Calculations on ZnAuZrHf (space group P4mm) with DFT-HSE06 (remark: doubtful: it includes the strain energy of another functional's geometry) yield an E_form of -0.32 eV atom⁻¹.

With PBEsol+D3, we obtain for AlPS4 (space group I-4) (remark: doubtful: it includes the strain energy of another functional's geometry) an E_form of -0.66 eV atom⁻¹.

With DFT-HSE06, we obtain for CaLa2VO6 (space group R-3) an E_form of -3.19 eV atom⁻¹.

With DFT (LDA), we obtain for Al7P2As5 (space group R3m) (remark: doubtful: it includes the strain energy of another functional's geometry) an E_form of -0.50 eV atom⁻¹.

Calculations on SrMgAl4 (space group P6/mmm) with DFT-PBEsol yield an E_form of -0.14 eV atom⁻¹.

Calculations on CuAuZn2 (space group P4/mmm) with rev-vdW-DF2 (remark: doubtful: it includes the strain energy of another functional's geometry) yield an E_form of -0.14 eV atom⁻¹.

With DFT-HSE06, we obtain for SnHf2 (space group I4/mcm) (remark: doubtful: it includes the strain energy of another functional's geometry) an E_form of -0.37 eV atom⁻¹.

Calculations on ZrY2N3 (space group P-3m1) with DFT-r2SCAN yield an E_form of -1.98 eV atom⁻¹.

With WC, we obtain for MoWSn2S8 (space group P3m1) (remark: doubtful: it includes the strain energy of another functional's geometry) an E_form of -0.43 eV atom⁻¹.

With DFT (LDA), we obtain for PdSrSb (space group P-6m2) an E_form of -0.93 eV atom⁻¹.

With DFT-HSE06, we obtain for SnCdO3 (space group Pnma) an E_form of -1.44 eV atom⁻¹.

With DFT (LDA), we obtain for Zr3Zn2O8 (space group C2/m) an E_form of -2.95 eV atom⁻¹.

With PET-MAD-S 1.6 (machine-learned potential), we obtain for LaY3Te4F4 (space group P2/m) an E_form of -2.86 eV atom⁻¹.

With DFT (LDA), we obtain for NbTa3Na4O12 (space group Im-3m) an E_form of -2.90 eV atom⁻¹.

With PET-MAD-S 1.6 (machine-learned potential), we obtain for Ti2YN3 (space group I4/mmm) an E_form of -1.80 eV atom⁻¹.

Calculations on GaBiTeO6 (space group P312) with RPA@r2SCAN yield an E_form of -1.52 eV atom⁻¹.

With SCAN, we obtain for NaLa5S8 (space group I-4) (remark: doubtful: it includes the strain energy of another functional's geometry) an E_form of -2.44 eV atom⁻¹.

With DFT-PBEsol, we obtain for Mg3ZnSeTeS2 (space group Pmm2) an E_form of -1.03 eV atom⁻¹.

With optB88-vdW, we obtain for Zn3BeSe3Te (space group R3m) (remark: doubtful: it includes the strain energy of another functional's geometry) an E_form of -0.61 eV atom⁻¹.

With r2SCAN-L, we obtain for ScGaAl (space group P4/nmm) (remark: doubtful: it includes the strain energy of another functional's geometry) an E_form of -0.50 eV atom⁻¹.

Calculations on AgLaAs (space group P63/mmc) with DFT-HSE06 yield an E_form of -0.93 eV atom⁻¹.

With DFT (LDA), we obtain for GaKPH (space group P3m1) an E_form of -0.50 eV atom⁻¹.

With PET-OMAD-S (machine-learned potential), we obtain for BeCd4SeTe4 (space group I-4m2) an E_form of -0.38 eV atom⁻¹.

Calculations on LiSiNO (space group Pmmn) with DFT-r2SCAN yield an E_form of -1.80 eV atom⁻¹.